We ran PBEsol on MoReS4 (P-6m2) (on the lattice of MoReSe4) and found that its net magnetization is 0.06 Bohr magnetons per atom.
When CuNi3 (I4/mmm) is calculated with PBEsol, the density of electronic states g(E) within roughly 0.2 eV on either side of the Fermi level is 1.268 states/eV per atom, the ⟨vF⟩ is 2.143 10⁵ m/s, the degree of spin polarisation around EF is -70.86 % and the largest local magnetic moment (spin contribution) is 0.596 μB.
When CaNa2OF2 (P4/mmm) (biaxial ε∥ = +1%, (001) plane) is calculated with GW (G0W0@PBEsol), the theoretical direct band gap is 4.633 eV.
When SiC (Pmma) is calculated with PBE, the density of electronic states g(E) within roughly 0.2 eV on either side of the Fermi level is 0.196 states/eV per atom and the ⟨vF⟩ is 8.067 10⁵ m/s.
When Cr4Cu3BaO12 (R-3) is calculated with r2SCAN, the largest local magnetic moment (spin contribution) is 2.640 μB.
We ran PBEsol on Pb3SnC4 (P3m1) and found that its E_f is 1.29 eV per atom.
When Pt2FeMn (I-4m2) (uniaxial strain ∥ [001]: -1.5%) is calculated with PBEsol, the density of electronic states g(E) within roughly 0.2 eV on either side of the Fermi level is 0.748 states/eV per atom, the ⟨vF⟩ is 3.004 10⁵ m/s, the degree of spin polarisation around EF is 55.30 % and the largest local magnetic moment (spin contribution) is 3.353 μB.
When TaAs (F-43m) is calculated with PET-OMat-S (machine-learned potential), the average volume per atom is 24.5 Å^3/atom.
When NiCo2Fe3 (P4/mmm) is calculated with LDA (remark: doubtful: it includes the strain energy of another functional's geometry), the E_f is 0.10 eV per atom.
When Ni4CaB (P6/mmm) is calculated with PBE, the largest local magnetic moment (spin contribution) is 0.000 μB.
When ZrSiC2 (P63mc) is calculated with PBEsol, the effective mass of electrons is 0.21 m_e.
When NiMo (P-6m2) is calculated with PBEsol, the E_f is 0.14 eV per atom.